Simulation summary

According to collision-limit rate theory on ωB97M-V//ωB97X-D3(BJ), the protonolysis reaction Sc(NH2)2Br(g) + NH3(g) → Sc(NH2)3(g) + HBr(g) (remark: this method missed its lab check on rates; no saddle was found, and the real rate may be far lower; the pair may be trapped as a complex) has a log10 of an upper limit on the reaction probability per collision at 100 °C in the high-pressure limit of -18.0, a log10 of an upper limit on the reaction probability per collision at 200 °C in the high-pressure limit of -14.2, a log10 of an upper limit on the reaction probability per collision at 300 °C in the high-pressure limit of -11.8 and a log10 of an upper limit on the reaction probability per collision at 400 °C in the high-pressure limit of -10.0.

According to collision-limit rate theory on ωB97M-V//ωB97X-D3(BJ), the protonolysis reaction ScHBr2(g) + H2(g) → ScH2Br(g) + HBr(g) (remark: this method missed its lab check on rates; no saddle was found, and the real rate may be far lower) has a log10 of an upper limit on the reaction probability per collision at 100 °C in the high-pressure limit of -28.9, a log10 of an upper limit on the reaction probability per collision at 200 °C in the high-pressure limit of -22.6, a log10 of an upper limit on the reaction probability per collision at 300 °C in the high-pressure limit of -18.6 and a log10 of an upper limit on the reaction probability per collision at 400 °C in the high-pressure limit of -15.7.

At the collision-limit rate theory on ωB97M-V//ωB97X-D3(BJ) level, the gas-phase ligand exchange MgCp2 + AlH3 → MgHCp + AlH2Cp (remark: not checked against measurements; no saddle was found, and the real rate may be far lower) shows a log10 of an upper limit on the reaction probability per collision at 100 °C in the high-pressure limit of -5.6, a log10 of an upper limit on the reaction probability per collision at 200 °C in the high-pressure limit of -4.0, a log10 of an upper limit on the reaction probability per collision at 300 °C in the high-pressure limit of -3.0 and a log10 of an upper limit on the reaction probability per collision at 400 °C in the high-pressure limit of -2.2.